Calculated properties

According to r2SCAN+U, Ni3Cs4F10 (space group Cmce) has a bulk over shear modulus of 2.24, a longitudinal sound speed of 3.59 km/s, a transverse sound speed of 1.90 km/s, a mean sound speed of 2.12 km/s, a Debye temperature of 242 K and a minimum lattice thermal conductivity of 0.60 W/(m K).

According to r2SCAN, SnLaF7 (space group P2_1/c) has a bulk over shear modulus of 1.57, a longitudinal sound speed of 4.05 km/s, a transverse sound speed of 2.38 km/s, a mean sound speed of 2.64 km/s, a Debye temperature of 309 K and a minimum lattice thermal conductivity of 0.76 W/(m K).

At the r2SCAN level, MoCrCoIr (space group Pmmm) (remark: metallic, and in good metals electrons carry most of the heat) shows a bulk over shear modulus of 1.72, a longitudinal sound speed of 5.43 km/s, a transverse sound speed of 3.10 km/s, a mean sound speed of 3.45 km/s, a Debye temperature of 434 K and a minimum lattice thermal conductivity of 1.2 W/(m K).

At the r2SCAN level, CuPt3Fe2 (space group P4/mmm) (remark: metallic, and in good metals electrons carry most of the heat) shows a bulk over shear modulus of 2.70, a longitudinal sound speed of 4.58 km/s, a transverse sound speed of 2.28 km/s, a mean sound speed of 2.56 km/s, a Debye temperature of 318 K and a minimum lattice thermal conductivity of 0.89 W/(m K).

According to r2SCAN, Ir5Ni3Fe2 (space group C2/m) (remark: metallic, and in good metals electrons carry most of the heat) has a bulk over shear modulus of 2.02, a longitudinal sound speed of 5.28 km/s, a transverse sound speed of 2.89 km/s, a mean sound speed of 3.22 km/s, a Debye temperature of 410 K and a minimum lattice thermal conductivity of 1.1 W/(m K).

According to r2SCAN, Zn2Au3Ca2 (space group C2/m) (remark: metallic, and in good metals electrons carry most of the heat) has a bulk over shear modulus of 3.44, a longitudinal sound speed of 3.25 km/s, a transverse sound speed of 1.49 km/s, a mean sound speed of 1.68 km/s, a Debye temperature of 182 K and a minimum lattice thermal conductivity of 0.46 W/(m K).

At the r2SCAN level, Co8Zn (space group I4/mmm) (remark: metallic, and in good metals electrons carry most of the heat) shows a bulk over shear modulus of 2.20, a longitudinal sound speed of 5.95 km/s, a transverse sound speed of 3.17 km/s, a mean sound speed of 3.54 km/s, a Debye temperature of 473 K and a minimum lattice thermal conductivity of 1.4 W/(m K).

At the r2SCAN level, Cu8Mg3Sc (space group R3m) (remark: metallic, and in good metals electrons carry most of the heat) shows a bulk over shear modulus of 2.64, a longitudinal sound speed of 5.15 km/s, a transverse sound speed of 2.58 km/s, a mean sound speed of 2.89 km/s, a Debye temperature of 356 K and a minimum lattice thermal conductivity of 0.98 W/(m K).